Simulation summary

- hexagonal perovskite RbCoCl<sub>3</sub>, (11-20) face, 6.9 Å film: HSE (remark: doubtful: the cell's symmetry or starting geometry may have kept it from a lower structure) EA 2.9 eV
- ZrPdSn [#62]: HSE calculated band gap E<sub>g</sub> 0.0 eV
- La<sub>3</sub>Ga<sub>2</sub>Ge<sub>4</sub> [#12], (110) face, 12.0 Å film: PET-MAD-S 1.6 (machine-learned potential) surface energy per unit area 0.8 J m⁻²
- A15 Cr: optB86b-vdW density of states N(E) averaged over approximately E<sub>F</sub> ± 0.4 eV 0.848 states/eV per atom
- Ca<sub>4</sub>BiAsO [#63]: r²SCAN average electron effective mass 0.27 m₀
- KPO<sub>2</sub>H<sub>2</sub> [#15], neutral H monovacancy (VH), 24-atom cell: GGA-PBEsol calculated E<sub>LUMO</sub> − E<sub>HOMO</sub> 1.181 eV
- ordered In<sub>0.5</sub>Ga<sub>0.5</sub>As<sub>0.75</sub>Sb<sub>0.25</sub> [#8], (010) face, 8.4 Å film: SevenNet-l3i5 (machine-learned potential) surface energy per unit area 0.4 J m⁻²
- TeO<sub>2</sub> [#43]: r²SCAN formation energy per atom -1.0 eV atom⁻¹ [expt.: TeO2 (tetragonal, P41212): formation enthalpy = -316.3 kJ/mol (298 K)]
- La<sub>2</sub>Zn<sub>3</sub>AlGe<sub>4</sub> [#21], Ni replacing Ge (NiGe) (site 1 of 3), 1 in 12: GGA-PBEsol substitution energy E<sub>sub</sub> -0.7 eV
- Ga<sub>2</sub>AlB<sub>2</sub>As<sub>5</sub> [#8], Te replacing B (TeB) (site 1 of 2), 1 in 12: HSE (remark: doubtful: it includes the strain energy of another functional's geometry) substitution energy E<sub>sub</sub> 2.5 eV
- rock salt AmP, (110) face, 8.0 Å film: GGA-PBEsol magnetization M 3.0 Bohr magnetons per atom
- MgYPt<sub>2</sub> [#123], (110) face, 7.3 Å film: r²SCAN work function Φ 3.8 eV